Simulation summary

r2SCAN gives a self-trapped electron in Cd3ZnS4 (P-43m) (remark: no self-trapped carrier was found) a polaron stabilization energy of 0.00 eV.

HSE06 gives Al substituting for Zn in ordered Mg₀.₅Zn₀.₅Se (#31) a (+/0) donor level above the valence band of 2.94 eV and a (+/0) donor level below the conduction band of 0.04 eV.

r2SCAN predicts that the (10-10) surface of Pr3NbO4Cl6 (P63/m) (ending in Cl over Cl) (remark: 4f levels left out) has an energy of filled surface states above the top of the valence band of 0.30 eV and an azimuthally averaged tensile surface stress of 0.4 N/m.

r2SCAN with HSE06 band edges gives In substituting for Y in bixbyite yttrium oxide (site 8a at 0 0 0) a ZPL for capture of a valence-band hole (initial charge state -2) of 4.44 eV, an E_rel (h⁺ capture at q = -2) of 1.35 eV, an average phonon energy for hole capture in charge state -2 of 43 meV, a lower-bound Huang-Rhys factor for capture of a hole by the defect with charge -2 of 31.4, a classical NMP hole-capture barrier (initial charge state -2) of 1.76 eV and a vertical emission energy for radiative hole capture by the -2 state of 3.09 eV.

r2SCAN+rVV10 with HSE06 band edges gives Co substituting for Cu in chalcostibite copper antimony disulfide a (+/0) donor level above the valence band of 1.00 eV, a (+/0) donor level below the conduction band of 0.62 eV, a (0/−) acceptor level above the valence band of 1.55 eV, a (0/−) acceptor level below the conduction band of 0.07 eV, a (−/2−) double acceptor level above the valence band of 1.58 eV and a (−/2−) double acceptor level below the conduction band of 0.04 eV.

r2SCAN predicts that a Mn₃Se₄(011) slab (#2) (outermost layer Se, subsurface Mn) has an azimuthally averaged tensile surface stress of 1.2 N/m.

r2SCAN with HSE06 band edges gives H in an interstitial position in orthorhombic BaCu₂Se₂ a number of unpaired electrons in the +1 charge state of 0.00, a number of unpaired electrons in the 0 charge state of 1 and a number of unpaired electrons in the -1 charge state of 0.00.

HSE06 predicts that In vacancy in Sc4In2O9 (P-3c1) has a (2+/0) transition level above the valence band of 1.20 eV, a (2+/0) transition level below the conduction band of 4.23 eV, a (2−/3−) triple acceptor level above the valence band of 1.63 eV and a (2−/3−) triple acceptor level below the conduction band of 3.80 eV.

r2SCAN gives Cu on Zn's site next to N on O's site in wurtzite ZnO (P63mc) a pair binding energy for Cu(Zn)⁰ + N(O)⁰ -> (Cu(Zn)-N(O))⁰ (positive means attraction) of 0.78 eV and a pair binding energy for Cu(Zn)⁰ + N(O)⁻ -> (Cu(Zn)-N(O))⁻ (positive means attraction) of 0.41 eV.

HSE06 gives P substituting for Si in clinoenstatite (magnesium metasilicate) (site 4e at 0.05 0.16 0.82) a (+/−) transition level above the valence band of 4.90 eV and a (+/−) transition level below the conduction band of 1.84 eV.

r2SCAN predicts that a MnFe₃B₄(100) slab (#6) (outermost layer FeB, subsurface MnB) has a work function φ of 4.56 eV.

r2SCAN gives a statistically disordered mixed crystal of Ir₀.₄₉₂Ag₀.₅₀₈ (#225) an E_mix of 366.9 meV atom⁻¹, a symmetric Margules parameter W of 1.468 eV per shared site, a density of 15.86 g/cc and an excess volume relative to Vegard's law of -0.5 %.